| Compound | Space group | System | Theory | Remark | Result | observed |
|---|---|---|---|---|---|---|
| CoFe | Imma, orthorhombic | (001) slab, d_slab = 7.9 Å | GGA-PBE | - | E_vac − E_F 4.7 eV | - |
| InAl2GaAsPSb2 | Cm, monoclinic | - | SevenNet-l3i5 (machine-learned potential) | - | mean atomic volume 27 Å3/atom | - |
| ordered In0.5Ga0.5Sb | P3m1, trigonal | (11-20) slab, d_slab = 9.1 Å | PBEsol+D3 | - | ionization energy 4.7 eV | - |
| ordered Sn0.5Si0.5O2 | I41/amd, tetragonal | - | rigid-ion Morse (force field) | - | mean atomic volume 11 Å3/atom | - |
| MgZnSSe | P3m1, trigonal | (11-20) slab, d_slab = 10.0 Å | GGA-PBEsol | - | ionization energy 6.0 eV | - |
| BiSbTe3 | R3m, rhombohedral | isolated sheet, 3L | PBE+D3 | - | calculated minimum direct energy gap 0.398 eV | - |
| TiTaSi4 | F222, orthorhombic | - | GGA-PBEsol | - | lattice constant a 4.778 Å; cell length b 8.252 Å; unit cell dimension c 8.562 Å; theoretical density 6.712 g/cm³; mean nearest-neighbor separation 2.530 Å; separation of the closest pair of atoms 2.513 Å | - |
| CoWMo2Si8 | Immm, orthorhombic | - | revPBE | doubtful: it includes the strain energy of another functional's geometry | enthalpy of formation -0.3 eV/atom | - |
| SnPt2S6 | P-31m, trigonal | isolated sheet, 1L | rVV10 | - | ionization energy 6.5 eV | - |
| GeC7 | P-43m, cubic | Sn substitutional on Ge (Sn_Ge), site fraction 1/8 | r2SCAN meta-GGA | - | lattice constant a 3.873 Å; mean dopant–neighbour distance over the 4 closest atoms 1.925 Å; relative change in mean atomic volume 1.583 % | - |
| body-centered tetragonal In | - | (110) slab, d_slab = 7.3 Å | GGA-PBE | - | E_vac − E_F 4.0 eV | In (tetragonal, I4/mmm): work function = 4.12 eV |
| Sb3As5 | R3m, rhombohedral | - | GGA-PBE | - | bulk modulus B 38 GPa | - |
| B2 PtAl | Pm-3m | (110) surface, 13.0 Å film | DFT-LDA | - | surface energy γ 1.4 J/m2 | - |
| ordered Sc0.25Al0.75N | Pm-3m, cubic | - | DFT-LDA | - | modulus of rigidity (Hill average) 206.1 GPa; E_Hill 485.1 GPa; ΔH_mix relative to ScN (Fm-3m) and AlN (Fm-3m) 167.0 meV/atom; Poisson's ratio (Voigt–Reuss–Hill average) 0.177; longitudinal sound velocity v_l (polycrystalline) 11.14 km/s; polycrystalline shear wave velocity 6.982 km/s | - |
| HfTiN | Cmmm | (010) surface, 14.9 Å film | GGA-PBEsol | - | E_vac − E_F 3.6 eV | - |
| Pb3STe2 | I4/mmm, tetragonal | - | r2SCAN meta-GGA | doubtful: it includes the strain energy of another functional's geometry | enthalpy of formation -0.5 eV/atom | - |
| Al3PAs2 | I-4m2 | - | GGA-PBE | - | calculated largest gap near E_F 1.485 eV; calculated E_gap (HOMO-LUMO) 1.485 eV | - |
| ReNCl4 | I4, tetragonal | Mo substitutional on Re (Mo_Re), site fraction 1/4 | r²SCAN+rVV10 | - | total spin moment per cell 1 Bohr magnetons; max. atomic spin moment m_s 0.210 Bohr magnetons | - |
| rocksalt ScBi | Fm-3m, cubic | - | GGA-PBEsol | - | lattice constant a 5.936 Å; theoretical density 8.065 g/cm³; mean nearest-neighbor separation 2.968 Å; separation of the closest pair of atoms 2.968 Å | a = 5.95 Å (NaCl type) |
| Ga2TeSe | - | sheet | GGA-PBEsol | - | calculated E_gap 1.3 eV | - |
| CdHg5S6 | Pm, monoclinic | - | GGA-PBE | - | lattice constant a 7.321 Å; cell length b 4.232 Å; unit cell dimension c 10.36 Å; theoretical density 6.766 g/cm³; mean nearest-neighbor separation 2.586 Å; β (conventional cell) 90.05 deg | - |
| Ga2InN3 | R3, rhombohedral | P substitutional on N (P_N) (site 1 of 4), site fraction 1/12 | optB88-vdW | doubtful: it includes the strain energy of another functional's geometry | substitution energy E_sub 1.1 eV | - |
| HfZr2TiO8 | I-4, tetragonal | neutral vacant Zr site (Va_Zr) (4-fold site), simulation box of 24 atoms | r2SCAN meta-GGA | - | average outward breathing displacement of the defect's nearest neighbours 0.378 Å; max. displacement of host atoms 0.476 Å | - |
| Sb2S3 | - | isolated sheet, -0.5% in-plane biaxial strain | rSCAN | - | ionization energy 6.0 eV | - |